Computed values

PBEsol gives Cs2HfO3 (Cmce) an energy relative to the P21/c phase of -19.71 meV atom⁻¹.
r2SCAN gives Gd3In5O12 (Ia-3d) a magnetic moment of 1.05 μB per atom.
HSE06 gives Sc2PSe (Pmmn, orthorhombic) a computed band-gap energy of 0.00 eV.
r2SCAN predicts that calcium gold phosphide (Ca2AuP) (R3m, rhombohedral) has an atomic volume of 27.0 Å³/atom.
PET-MAD-S 1.6+D3(BJ) (machine-learned potential) gives cesium copper gold carbide (Cs2CuAuC4) (P4/mmm, tetragonal) (remark: without LO-TO splitting) a maximum zone-center phonon frequency (no LO-TO splitting) of 1979 cm^-1.
PBEsol+SOC predicts that TaTiCoIn (P4mm) has a magnetic moment of 0.18 μB per atom.
WC gives niobium phosphide (NbP2) (C2/m, monoclinic) (+2% (001) biaxial strain) an atomic volume of 16.2 Å³/atom.
rSCAN predicts that calcium rhodium germanide (CaRh3Ge2) (P6/mmm, hexagonal) (remark: doubtful: it includes the strain energy of another functional's geometry) has an E_f of -0.75 eV/atom.
MS-PBEl predicts that gallium telluride (Ga2Te5) (I4/m, tetragonal) (+3% [100] uniaxial strain, lateral dimensions fixed) (remark: doubtful) has an electron band mass of 0.21 m₀.
MACE-MPA-0 (machine-learned potential) predicts that HfPd2In (P4/mmm) (+1.6% biaxial strain in the (001) plane) (remark: without LO-TO splitting) has a maximum zone-center phonon frequency (no LO-TO splitting) of 150 cm^-1.
PBEsol predicts that intermetallic Sc3CoPt2 (P4/mmm, tetragonal) has a magnetic moment of 0.07 μB per atom.
PET-OMat-S (machine-learned potential) predicts that ruthenium titanium oxide (RuTi2O6) (P312, trigonal) (-0.75% (0001) biaxial strain) has an elastic strain energy of 1.150 meV atom⁻¹ and an average in-plane stress (σ_xx + σ_yy)/2 (tensile > 0) of -2.325 GPa.